First-principles data

We ran HSE06 ΔSCF on r2SCAN geometries on the complex formed by a Ga antisite on the Zn site and a Li substitutional on Zn in IGZO (space group P2/m, monoclinic) (Ga and Zn ordered in rows, charge 0, atom: Ga with 5 O at 1.88 to 2.13 Å, part of the defect) (remark: such values missed their lab check, which had only other elements) and found that its Ga 2p core-electron binding energy shift (ΔCEBE) relative to the pristine lattice is 0.21 eV.